Calculated properties

## ordered HfS₀.₇₅Se₁.₂₅ (space group Cm, monoclinic), freestanding sheet, 2-layer-thick film
HSE06@PBE results
ionization potential (IP): 6.09 eV

## TaAgS₃(001) slab (space group Pnma, orthorhombic), film thickness 18.4 Å
DFT-PBEsol results
ionization potential (IP): 5.69 eV

## ordered Cd₀.₅Zn₀.₅Cl₂, freestanding sheet
DFT (LDA) results
ionization potential (IP): 8.10 eV

## Hf3SnS6Se2, sheet
DFT-HSE06 results
ionization potential (IP): 6.76 eV

## ordered Ga₀.₅Al₀.₅P₀.₇₅As₀.₂₅(010) slab (space group Cm, monoclinic), film thickness 9.8 Å
r²SCAN+rVV10 results
ionization potential (IP): 5.68 eV

## MoSSe (space group P3̄m1, trigonal), freestanding sheet, 1L nanosheet
PBE+D3(BJ) results
remark: doubtful
ionization potential (IP): 5.24 eV

## SnPbSe₂(100) slab (space group P4/nmm, tetragonal), film thickness 4.3 Å
SCAN results
ionization potential (IP): 4.94 eV

## ordered GaTe₀.₅Se₀.₂₅S₀.₂₅, freestanding sheet
DFT-PBE results
remark: doubtful
ionization potential (IP): 5.54 eV

## SnKAs(101̄0) slab (space group P6₃mc, hexagonal), film thickness 3.6 Å
HSEsol results
ionization potential (IP): 4.63 eV

## ordered MgS₀.₈Se₀.₂(112̄0) slab (space group R3m, rhombohedral), film thickness 8.1 Å
PBE+D3 results
ionization potential (IP): 6.20 eV

## InGaSSe (space group R3m), sheet, 1 layer
optB86b-vdW results
ionization potential (IP): 5.97 eV

## YLaO₃(112̄0) slab (space group P3m1, trigonal), film thickness 5.7 Å
DFT-PBEsol results
ionization potential (IP): 3.89 eV

## Sn₂GeSe₆ (space group C2/m, monoclinic), freestanding sheet, 1L nanosheet
PBE+D3 results
ionization potential (IP): 5.83 eV

## ordered Mg₀.₄Hg₀.₄Zn₀.₂Te(010) slab (space group Cm, monoclinic), film thickness 9.0 Å
DFT-PBEsol results
ionization potential (IP): 5.35 eV

## c-BN(110) slab, film thickness 7.6 Å
rSCAN results
ionization potential (IP): 6.90 eV

## RbF, (001) film, about 11 Å thick, with Ag for the outermost Rb
DFT-r2SCAN results
ionization potential (IP): 6.61 eV

## AlScO₃(112̄0) slab (space group R3c, rhombohedral), film thickness 10.2 Å
DFT-PBEsol results
ionization potential (IP): 6.68 eV

## cubic AlN(110) slab (space group F4̄3m, cubic), film thickness 9.3 Å
DFT-PBE results
ionization potential (IP): 5.65 eV
experiment: AlN (P63mc): ionisation energy 9.5 eV (air-exposed epitaxial film, unchanged after sputter and anneal, synchrotron ARUPS)

## Hf3ZrSe8, sheet
rev-vdW-DF2 results
ionization potential (IP): 5.79 eV

## MoSeTe (space group P6₃mc, hexagonal), freestanding sheet, 3-layer-thick film
HSE06@PBE results
remark: doubtful: the step to a band edge, which was taken from another method's bands, may not hold here
ionization potential (IP): 5.63 eV

## α-PtO₂ (space group P3̄m1, trigonal), freestanding sheet, 4-layer-thick film
r²SCAN+D3(BJ) results
ionization potential (IP): 7.25 eV

## Ge2SSe, sheet
DFT-r2SCAN results
ionization potential (IP): 4.41 eV

## anti-PbCl2-type Rb₂S(010) slab, film thickness 10.1 Å
RPBE results
ionization potential (IP): 2.77 eV

## KO₃Br(112̄0) slab (space group R3m, rhombohedral), film thickness 5.9 Å
DFT-PBEsol results
ionization potential (IP): 6.65 eV

## beta-GaS, freestanding sheet, 2-layer-thick film
DFT (LDA) results
ionization potential (IP): 6.01 eV
experiment: GaS (P63/mmc): ionisation energy 6.5 eV

## ZnSe, (10-10) film, about 10 Å thick, with Te for the outermost Se
DFT-r2SCAN results
ionization potential (IP): 5.15 eV

## ZrHf₂S₆ (space group C2/m, monoclinic), freestanding sheet, 1L nanosheet
DFT (LDA) results
ionization potential (IP): 6.54 eV

## ordered W₀.₅Mo₀.₅Se₀.₅Te₁.₅ (space group Pm, monoclinic), freestanding sheet, 1L nanosheet
DFT (LDA) results
remark: doubtful
ionization potential (IP): 5.26 eV

## Sn₂HfS₆, freestanding sheet
DFT-r2SCAN results
ionization potential (IP): 7.22 eV

## Al2TeSe (space group R3m), sheet, 1 layer
vdW-DF-cx results
remark: doubtful
ionization potential (IP): 5.31 eV

## ordered Sc₀.₅Al₀.₅N(112̄0) slab (space group P3m1, trigonal), film thickness 8.3 Å
DFT-PBE results
ionization potential (IP): 4.27 eV

## ordered CdS₀.₈Se₀.₂(100) slab (space group Imm2, orthorhombic), film thickness 4.2 Å
DFT-PBE results
ionization potential (IP): 5.89 eV